an optimally tuned hybrid (PBE-based, with a spin-orbit correction) gives RbSO2F [P21/m] a computed energy difference ΔE<sub>g</sub> between the smallest direct and fundamental band gaps using the optimally tuned (OT) hybrid of 0.00 eV.
an optimally tuned hybrid (PBE-based) predicts that CaO<sub>3</sub> [Aea2] has a computed energy difference ΔE<sub>g</sub> between the smallest direct and fundamental band gaps using the optimally tuned (OT) hybrid of 0.00 eV, a tuned fraction of short-range exact exchange of 41.1 % and a mean-square spread of the Wannier orbital chosen for optimal tuning of 2.23 Å².
an optimally tuned hybrid (PBE-based) gives calcite (calcium carbonate) a computed energy difference ΔE<sub>g</sub> between the smallest direct and fundamental band gaps using the optimally tuned (OT) hybrid of 0.24 eV, a tuned fraction of short-range exact exchange of 36.3 % and a mean-square spread of the Wannier orbital chosen for optimal tuning of 1.62 Å².
an optimally tuned hybrid (PBE-based) gives wurtzite-derived Mg<sub>2</sub>PN<sub>3</sub> a computed energy difference ΔE<sub>g</sub> between the smallest direct and fundamental band gaps using the optimally tuned (OT) hybrid of 0.73 eV, a tuned fraction of short-range exact exchange of 28.9 % and a mean-square spread of the Wannier orbital chosen for optimal tuning of 1.32 Å².
an optimally tuned hybrid (PBE-based, with a spin-orbit correction) predicts that PbAl<sub>2</sub>O<sub>4</sub> (lead aluminate) [Ama2] has a computed energy difference ΔE<sub>g</sub> between the smallest direct and fundamental band gaps using the optimally tuned (OT) hybrid of 0.00 eV.
an optimally tuned hybrid (PBE-based, with a spin-orbit correction) predicts that BaZrN<sub>2</sub> [P4/nmm] has a computed energy difference ΔE<sub>g</sub> between the smallest direct and fundamental band gaps using the optimally tuned (OT) hybrid of 0.00 eV.
an optimally tuned hybrid (PBE-based, with a spin-orbit correction) predicts that PbFCl-type lanthanum sulfofluoride has a computed energy difference ΔE<sub>g</sub> between the smallest direct and fundamental band gaps using the optimally tuned (OT) hybrid of 0.00 eV.
an optimally tuned hybrid (PBE-based, with a spin-orbit correction) gives 2H delafossite copper aluminum dioxide a computed energy difference ΔE<sub>g</sub> between the smallest direct and fundamental band gaps using the optimally tuned (OT) hybrid of 0.41 eV.
an optimally tuned hybrid (PBE-based, with a spin-orbit correction) predicts that monoclinic AlNbO4 [C2/m] has a computed energy difference ΔE<sub>g</sub> between the smallest direct and fundamental band gaps using the optimally tuned (OT) hybrid of 0.24 eV.
an optimally tuned hybrid (PBE-based, with a spin-orbit correction) gives 2H delafossite silver aluminium oxide a computed energy difference ΔE<sub>g</sub> between the smallest direct and fundamental band gaps using the optimally tuned (OT) hybrid of 1.20 eV.
an optimally tuned hybrid (PBE-based, with a spin-orbit correction) predicts that fergusonite LuNbO4 [C2/c] has a computed energy difference ΔE<sub>g</sub> between the smallest direct and fundamental band gaps using the optimally tuned (OT) hybrid of 0.09 eV.
an optimally tuned hybrid (PBE-based, with a spin-orbit correction) gives MoSi2-type OsAl<sub>2</sub> a computed energy difference ΔE<sub>g</sub> between the smallest direct and fundamental band gaps using the optimally tuned (OT) hybrid of 0.95 eV.